DFT results

Compound  Symmetry  Case  Method  Remark  Result
orthorhombic BaSrGa4Te8  C222, orthorhombic  -  PBEsol  doubtful: the gap is so narrow that the bands may be inverted  direction-averaged hole mass m_h (harmonic mean) 0.266 m_0
rhombohedral CsCrTe2  R-3m, rhombohedral  -  PBEsol  -  direction-averaged hole mass m_h (harmonic mean) 0.503 m_0; polycrystalline shear modulus in the Voigt-Reuss-Hill approximation 21.16 GPa; Young's modulus E in the Hill approximation 53.19 GPa; C11 67.53 GPa; C12 18.59 GPa; C13 22.69 GPa
monoclinic tungsten sulfoselenide (WSeS)  C2/m, monoclinic  -  r2SCAN+D3(BJ)  -  direction-averaged hole mass m_h (harmonic mean) 0.746 m_0; enthalpy of mixing ΔH_mix from the P63/mmc end members WSe2 and WS2 0.680 meV/atom
rhombohedral SbSeCl  R-3m, rhombohedral  two-dimensional structure, 2 layers  r2SCAN+D4  -  direction-averaged hole mass m_h (harmonic mean) 1.022 m_0
monoclinic ScNaNb2O7  C2, monoclinic  -  r2SCAN  doubtful  direction-averaged hole mass m_h (harmonic mean) 2.669 m_0
monoclinic Li2Pb2S3  C2/m, monoclinic  -  LDA  doubtful: it relaxed to a cell whose proportions differ from the given one's by over 8%  direction-averaged hole mass m_h (harmonic mean) 0.534 m_0
rhombohedral Sn3S4Se2  R3, rhombohedral  two-dimensional structure, 1 layer  MS-PBEl  -  direction-averaged hole mass m_h (harmonic mean) 0.572 m_0
MgBeSnPbAs4  I-4  -  mBEEF  -  direction-averaged hole mass m_h (harmonic mean) 0.135 m_0; enthalpy of mixing ΔH_mix from the I-4 end members MgBeSn2As4 and MgBePb2As4 5.471 meV/atom
triclinic Al3InGa6P10  P1, triclinic  -  r2SCAN+D3(BJ)  -  direction-averaged hole mass m_h (harmonic mean) 0.267 m_0
monoclinic Bi5SbTe4S5  Cm, monoclinic  -  r2SCAN+D3(BJ)  doubtful  direction-averaged hole mass m_h (harmonic mean) 1.211 m_0
orthorhombic Cu4Mg2SiGeSe8  Amm2, orthorhombic  -  PBEsol  -  direction-averaged hole mass m_h (harmonic mean) 0.197 m_0
orthorhombic TaNbSbO7F  Amm2, orthorhombic  -  r2SCAN  -  direction-averaged hole mass m_h (harmonic mean) 2.190 m_0
tetragonal Ba2UMnS2O4  I4/mmm, tetragonal  -  PBEsol+SOC  -  direction-averaged hole mass m_h (harmonic mean) 1.384 m_0; largest on-site spin moment 4.249 Bohr magnetons; highest atom-resolved orbital moment m_L in absolute value 0.180 Bohr magnetons
TlCdInBr6  P312  -  SG4  -  direction-averaged hole mass m_h (harmonic mean) 0.805 m_0
RbNaCdO2  C2/c  -  AM05  -  direction-averaged hole mass m_h (harmonic mean) 1.216 m_0
monoclinic K4ThO4  C2/m, monoclinic  -  r2SCAN+D3(BJ)  doubtful  direction-averaged hole mass m_h (harmonic mean) 3.242 m_0
Sb4TeSe5  Cm  -  LDA  doubtful: the gap is so narrow that the bands may be inverted  direction-averaged hole mass m_h (harmonic mean) 0.174 m_0
tetragonal RbSrSb  P4/nmm, tetragonal  -  r2SCAN  -  direction-averaged hole mass m_h (harmonic mean) 1.022 m_0
YCuSe2  P2/m  -  PBEsol  -  direction-averaged hole mass m_h (harmonic mean) 0.305 m_0; polycrystalline shear modulus in the Voigt-Reuss-Hill approximation 30.95 GPa; Young's modulus E in the Hill approximation 79.59 GPa; Hill-averaged Poisson ratio 0.286; speed of sound (longitudinal, polycrystalline) 4.217 km/s; transverse sound velocity v_t of the polycrystalline aggregate 2.310 km/s
YWN3  C2/m  -  MS-PBEl  doubtful  direction-averaged hole mass m_h (harmonic mean) 1.360 m_0
monoclinic Sc2SbAsS6  Pm, monoclinic  -  r2SCAN+D3(BJ)  -  direction-averaged hole mass m_h (harmonic mean) 0.760 m_0; polycrystalline shear modulus in the Voigt-Reuss-Hill approximation 20.15 GPa; Young's modulus E in the Hill approximation 51.05 GPa; enthalpy of mixing ΔH_mix from the P21/m end members ScSbS3 and ScAsS3 6.315 meV/atom; Hill-averaged Poisson ratio 0.267
monoclinic K4TlInCl6  C2/m, monoclinic  -  N12-SX  doubtful  direction-averaged hole mass m_h (harmonic mean) 1.173 m_0
CdSbI  P21/m  -  r2SCAN+D3(BJ)  -  direction-averaged hole mass m_h (harmonic mean) 0.228 m_0
monoclinic YInGa2Al2N6  C2, monoclinic  -  LDA  -  direction-averaged hole mass m_h (harmonic mean) 1.161 m_0